Computed values

Within r2SCAN, V2CoPd (space group #123) (remark: With all its spins parallel, the crystal lies 16 meV per spin above this order in r2SCAN, which is far less than in the model. So its spins don't follow the model, and none of these values can be relied on) is found to have a Curie Weiss temperature of -124 K.